First-principles data

compound, space group, case, method, remark, result
SbI3Cl8, P-1, "Se_I (next to 2 I), dopant: Se, 16.7%", PBE+D3(BJ), -, mean distance from the doped site to its 2 nearest neighbours 2.502 Å; change in volume per atom 0.597 %
silver bismuth oxide (Ag2BiO3), Pc, "Hg_Ag (site 1 of 4), on 1 of 8 sublattice sites", PBEsol, doubtful, mean distance from the doped site to its 2 nearest neighbours 2.038 Å